crystal  symmetry  functional  remark  energy of mixing from Cr2Ru and Mo2Ru in the Fd-3m structure [meV/atom]
RuMoCr  Imma  LDA  doubtful: it includes the strain energy of another functional's geometry  31.23